DFT results

Task: estimate the r²SCAN+rVV10 result for a freestanding (001)-oriented monoclinic ZrO2 (P21/c) thin film with a thickness of 2 cation layers (2 O replaced by 2 F apiece on each surface per 27 Å² cell) (remark: not checked against measurements; the k-mesh can miss a band edge).
Answer: bulk-referenced electron affinity (average of the two surfaces) 5.57 eV

Q: What does HSE06 on r²SCAN+rVV10 geometries give for a freestanding (100)-oriented monoclinic Hf0.5Zr0.5O2 (P21/c) thin film with a thickness of 6 cation layers (Hf/Zr in alternate layers, double-sided adsorption, 3 H2O per side, cell area 27 Å²) (remark: not checked against measurements; some molecules are loosely bound and turn easily; sensitive to the arrangement of H; the k-mesh can miss a band edge)?
A: The bulk-referenced electron affinity (average of the two surfaces) is 1.95 eV.

Task: estimate the r²SCAN+rVV10 result for a slab model of the orthorhombic Pbcn HfO2 (101) surface (free-standing, 8 cation layers) (indices based on a 4.9 × 5.7 × 5.2 Å unit cell, bare surfaces) (remark: not checked against measurements; the k-mesh can miss a band edge).
Answer: bulk-referenced electron affinity (average of the two surfaces) 1.83 eV